{"compound": "the reaction CH3CH2I* → CH3CHI* + H* on Ir(111) precovered with 1.9 hfac per nm²", "system": "1.61 nm² cell, hfac: hexafluoroacetylacetonate", "method": "rev-vdW-DF2", "remark": "not checked against measurements", "ΔE_rxn (species adsorbed separately) [eV]": 0.15}